Simulation summary

## SiMe3(NMe2) adsorbed on diamond(111), with one H on each top C atom, coverage 1.14 × 10¹⁴ cm⁻², molecular state
RPBE-D3//r2SCAN+rVV10 results
remark: not checked against measurements
adsorbate binding energy Eb (more negative = stronger binding): -0.48 eV

## reaction TiCpCl3* → TiCpCl2* + Cl* on Al-terminated γ-TiAl(110) precovered with 3.7 CH3CH(CH2)CH3 per nm², slab area 1.37 × 10⁻¹⁴ cm² per cell
harmonic transition-state theory on RPBE//rev-vdW-DF2 results
remark: the surface itself rearranges; the barrier may be too high, as the path starts above the reactants' lowest state; the layer rearranges into a higher form than its reference, and a lower one may exist; may include a further rebuilding of the surface; may be too fast, as any rise to the separated fragments isn't counted; the reactant is unbound in this method, so this means little
200 °C forward rate constant, log10(k/s⁻¹): -7.0
300 °C forward rate constant, log10(k/s⁻¹): -3.5
400 °C forward rate constant, log10(k/s⁻¹): -1.0

## ZnF₂ (110), reaction Zn(PEt3)* + 2 F* → Zn vacancy + ZnF2(PEt3)(g) at a top Zn atom (originally bonded to 5 F), periodic surface cell, 1.65 nm² in area
HSE06-D3(BJ)//r2SCAN+rVV10 results
remark: not checked against measurements
energy to desorb the etch product: 4.45 eV

## alpha-quartz SiO₂, complex of a Ga-on-Si substitution and H at an interstitial site, most stable configuration of each charge state
HSE06 hybrid DFT results
remark: the pair may not be bound; not checked against measurements
(0/2−) CTL above the VBM: 6.49 eV
pressure coefficient of ε(0/-2) − EV: 34 meV/GPa
pressure coefficient of EC − ε(0/-2): 71 meV/GPa

## polar orthorhombic (Pca21) ZrO2 with La on 6.25% of the cation sites and compensating vacancies on 1.56% of the O sites, (111) film at +2% biaxial strain, one quasi-random Zr30La2O63 cell, uniform polarization reversal through the tetragonal structure
r2SCAN+rVV10 results
remark: this method missed its lab check; the tetragonal structure is distorted; real films switch at far lower fields
intrinsic coercive field for forward switching, from the steepest slope of the energy path: 14.3 MV/cm
theoretical intrinsic coercivity from the steepest slope of the polarization-reversal path, backward: 4.4 MV/cm

## Pca2₁ Hf₀.₅Zr₀.₅O₂ with 3.12% Be on cation sites, compensated by vacancies on 1.56% of O sites, 0% biaxially strained (111) film, disorder represented by a single Zr₁₆Hf₁₅BeO₆₃ SQS, concerted polarization flip along the tetragonal pathway
r2SCAN meta-GGA results
remark: the same calculation in r2SCAN+rVV10 missed its lab check; the tetragonal structure is distorted; real films switch at far lower fields
intrinsic coercive field for forward switching, from the steepest slope of the energy path: 12.8 MV/cm
theoretical intrinsic coercivity from the steepest slope of the polarization-reversal path, backward: 9.6 MV/cm

## the reaction CHNH2* → NH2* + CH* on Al-terminated Ni2Al3(10-11)
harmonic transition-state theory on rev-vdW-DF2 results
remark: this method missed its lab check on barriers
200 °C forward rate constant, log10(k/s⁻¹): 5.3
300 °C forward rate constant, log10(k/s⁻¹): 6.8
400 °C forward rate constant, log10(k/s⁻¹): 7.9
log10 of the reverse rate constant in s⁻¹ at 300 °C, per site at unit coverages: -12.1

## H₂ on Ir(111) with 2.5 hfac nm⁻² preadsorbed, 1.61 nm² cell, hfac: hexafluoroacetylacetonate
optB88-vdW//rev-vdW-DF2 results
remark: the same calculation in rev-vdW-DF2 missed its lab check on clean surfaces; an adsorbed state may be short-lived; only a state on top of the layer, and a chemisorbed one may have been missed; it may split as it lands
adsorption energy ΔE_ads (exothermic negative): -0.07 eV

## zinc-blende CdTe in F-43m, Na on Cd's site, charge -1, atom: Te with 3 Cd at 2.79 Å and 1 Na at 2.95 Å, 2.9 Å from the defect
r2SCAN ΔSCF results
remark: such values missed their lab check, which had only other elements
EB(Te 3d) − EB(Te 3d, perfect crystal): -0.64 eV
Te 3d BE shift due to initial-state effects, relative to the perfect lattice: -0.74 eV
screening contribution to the Te 3d binding-energy shift with respect to the pristine crystal: 0.10 eV

## wurtzite BeO, W-on-Be substitution
r2SCAN with HSE06 band edges results
remark: spin-orbit coupling matters here, and is left out; less sure for a partly filled d or f shell; an unsure finite-size correction; the host's gap may be too narrow
(2−/3−) CTL above the VBM: 8.46 eV
(2−/3−) CTL below the CBM: 1.11 eV
(3−/4−) CTL above the VBM: 8.84 eV
(3−/4−) CTL below the CBM: 0.73 eV

## monoclinic ZrO₂, complex of a Ge-on-Zr substitution and a Nb-on-Zr substitution, charge -2, spin 1/2, about C1 symmetry, nucleus: Zr with 7 O at 2.05 to 2.28 Å, 3.42 Å from the atom with the most spin
HSE06 hybrid DFT results
remark: hardly checked against measurements for such a metal; the isotropic part is numerically unsure by about 3 MHz; the isotropic part lacks core polarization
zirconium-91 principal hyperfine coupling (smallest in magnitude): -10.1 MHz
⁹¹Zr hyperfine interaction tensor eigenvalue of second-largest magnitude: -11.1 MHz
largest-magnitude principal value of the ⁹¹Zr hyperfine tensor: -12.2 MHz

## Ni_ad on the S-terminated surface of free-standing monolayer WSSe (Janus 2H)
rev-vdW-DF2 results
remark: not checked against measurements
binding energy of the free neutral atom to the sheet (positive if bound): 3.24 eV

## clean (0001) surface of hexagonal La₂O₃, surface O atom (bonded to 4 La; 0.8 Å below the adsorbate-free surface's top heavy atom; one of 2 alike) beside reacted NF3 (split into NO (with O from the slab, on La and O) and 3 × F (on La)), adsorbed at an areal density of 0.83/nm²
r2SCAN ΔSCF on r2SCAN+rVV10 geometries results
remark: its lab check passed, but had no case like this; other products may be lower; a little less sure, as it converged slowly
O 1s BE (vs. E_vac of the adsorbate-free surface, one-point calibration to experiment): 533.13 eV

## amorphous In-Zn oxide (In:Zn = 5:1), O atom (bonded to 2 In and 1 Zn; 2.90 Å from the defect) at an O vacancy (charge 0; the missing O was bonded to 2 In and 2 Zn; nearest metals In at 1.6 Å, Zn at 1.9 Å, In at 2.2 Å, Zn at 2.7 Å and In at 3.8 Å)
HSE06 on r2SCAN geometries results
remark: such values missed their lab check; a learned potential made the glass; it may ionize in a larger cell
¹⁷O quadrupolar coupling constant C_Q: 5.42 MHz

## a shorted capacitor of wurtzite Zn0.67Mg0.33O (0001) between C-ended TaC(111) electrodes, 8 cation planes thick, ordered alloy with zigzag chains of the rarer cation, rock-salt TaC strained to fit the film, abrupt single-domain model
r2SCAN+rVV10 results
remark: not checked against measurements
lowest eigenvalue of the in-plane strain tensor of the electrode matched to the film (tension positive): 2.8 %
maximum principal strain of the electrode matched to the film (tensile positive): 2.8 %

## 4H-SiC, complex of a Sc-on-Si substitution and H at an interstitial site, 4H polytype, charge -2, on the Si site with 4 C at 1.88 to 1.89 Å, atom: Si with 4 C at 1.83 to 1.93 Å, 1.8 Å from the defect
HSE06 ΔSCF on r2SCAN geometries results
remark: such values missed their lab check; the frozen core may make Si's shifts 10 to 20% too large
Si 2p XPS chemical shift vs. the equivalent site in the defect-free crystal: -0.97 eV
ΔEB(Si 2p) relative to the perfect-crystal Si site average: -0.99 eV

## intermediate in the aqueous cleavage of the Si-O bond of Si(NH2)2(OH)-OSiH3 (a cluster model of silicon oxynitride) by OH⁻ with N(CH3)4⁺, 3 further explicit waters, etchant at 1 mol/L, its parts already together, associative path; at this point: adduct
B3LYP-D4/C-PCM results
r(Si–O_leaving): 1.779 Å

## wurtzite GaN, complex of a Mn-on-Ga substitution and a Ga vacancy defect, charge +1, spin 2, about C1 symmetry, nucleus: Mn with 4 N at 1.68 to 1.86 Å, part of the defect and with the most spin
PBEsol on HSE06 geometries results
remark: a state with opposed spins is lower; the ground state is unsure
spin density integrated over the atom's Voronoi cell: 1.746 electrons

## wurtzite AlN in P6₃mc, hexagonal, complex of a Hf-on-Al substitution and a Si-on-Al substitution, charge -1, spin 1/2, about Cs symmetry, nucleus: N with 1 Si at 1.87 Å and 3 Al at 1.90 to 1.92 Å, 3.95 Å from the atom with the most spin, mean of 2 alike
HSE06 hybrid DFT results
¹⁴N principal hyperfine coupling constant (smallest in magnitude): 10.9 MHz
¹⁴N A-tensor eigenvalue of intermediate magnitude: 11.1 MHz
A(¹⁴N) principal value (largest in magnitude): 14.3 MHz
core-polarization contribution to the ¹⁴N isotropic hyperfine coupling constant: -0.69 MHz

## single Zn adatom at a close-packed step of Al(100)
transition-state theory on r2SCAN+rVV10 results
remark: this method missed its lab check on barriers; the prefactor is assumed, and may be tenfold off
exchange rate per path for step descent at 25 °C: 310 s⁻¹
exchange rate per path for step descent at 100 °C: 36000 s⁻¹
exchange rate per path for step descent at 250 °C: 8.1e+06 s⁻¹
exchange rate per path for step descent at 400 °C: 1.6e+08 s⁻¹

## Ga₂O₃ with an amorphous structure, O atom (bonded to 3 Ga; 3.48 Å from the defect) at an O vacancy (charge +2; the missing O was bonded to 3 Ga; nearest metals Ga at 1.9 Å, Ga at 2.4 Å, Ga at 2.7 Å, Ga at 3.0 Å and Ga at 3.2 Å)
r2SCAN meta-GGA results
remark: such values missed their lab check; a learned potential made the glass
¹⁷O quadrupolar coupling constant C_Q: 5.11 MHz
quadrupolar asymmetry parameter ηQ: 0.82

## antiparallel MgCl₂/HfS₂ heterobilayer with AbC AcB stacking (MgCl₂ on top), stacking written from the bottom layer up, anion sites capitalized, lattice mismatch fully accommodated by strain
HSE06 on r2SCAN+rVV10 geometries results
remark: not checked against measurements
absolute Γ-point VBM position (referenced to the vacuum above): -6.956 eV
VBM weight on layer 1 from the bottom: 100 %
VBM weight on layer 2 from the bottom: 0.00 %
conduction band edge at M with respect to the vacuum level above the slab: -4.882 eV
contribution of layer 1 from the bottom to the conduction band minimum: 100 %
contribution of layer 2 from the bottom to the conduction band minimum: 0.00 %

## TaN in P-6m2, hexagonal, Zn at an interstitial site
optB86b-vdW on r2SCAN geometries results
remark: not checked against measurements
dissolution energy of Zn, referenced to bulk Zn: 9.50 eV

## one Ni interstitial in porous carbon-doped oxide (SiCOH) with a methyl-to-Si ratio of 2/3, q = +1 e, Fermi level in mid-gap, arithmetic mean over the global-minimum sites of the cells
HSE06 on r2SCAN geometries results
remark: not checked against measurements; the glass is a bond-switching model
dissolution energy with respect to a free Ni atom: -1.88 eV